{"formula": "amorphous indium gallium oxide with an atomic In:Ga ratio of 1:5", "case": "O atom (bonded to 3 Ga at 1.88 to 1.97 Å), defect-free, quenched sample 4", "xc": "r2SCAN with semicore states", "remark": "such values missed their lab check; a learned potential made the glass", "C_Q(¹⁷O) [MHz]": 4.90}